compound	case	functional	remark	result
interstitial hydrogen near the interfaces of a HfO2/SiO2 bilayer dielectric on Si(110)	1.7 Å into the amorphous HfO2 from interface 3, the second interface of SiO2 with HfO2, bonded to 1 O at charge +1, bonded to 2 Hf at charge -1	DFT (r2SCAN)	one site in one model; one charge is only metastable; the same calculation in HSE06 missed its lab check	transition level above valence band of Si (+1/0) 3.09 eV; transition level above valence band of Si (+1/-1) 1.11 eV; transition level above valence band of Si (0/-1) -0.87 eV
near-interface Si dangling-bond defect backed by one Si and two O in SiO2 on Si(001) (model 2)	0.9 Å from interface 1 on the amorphous SiO2 side	DFT (r2SCAN)	one site in one model; one charge is only metastable; a nearby site is lower; a lower state of another sort isn't counted; the same calculation in HSE06 missed its lab check	transition level above valence band of Si (0/-1) 1.05 eV
interstitial H near the interface of Si3N4 on Si(001)	0.5 Å into the Si from interface 1, bonded to 1 N at charge +1, bonded to 1 Si at charge -1	DFT (r2SCAN)	one site in one model; its depth differs with its charge; the same calculation in HSE06 missed its lab check	transition level above valence band of Si (+1/-1) 0.57 eV
H_i close to the Si(001)–Si4O5N2 boundary	bonded to 1 Si (charge +1) or 1 Si (charge -1), 0.4 Å into Si from interface 2	DFT (r2SCAN)	one site in one model; one charge is only metastable; the same calculation in HSE06 missed its lab check	transition level above valence band of Si (0/-1) 0.79 eV
H_i close to the Si(001)–HfO2 boundary	3.7 Å on the Si side of interface 1, the top Si(001) face under HfO2, coordinated by 2 Si at charge +1 and by 1 Si at charge -1	DFT (r2SCAN)	one site in one model; its depth differs with its charge; the same calculation in HSE06 missed its lab check	transition level above valence band of Si (+1/-1) 0.59 eV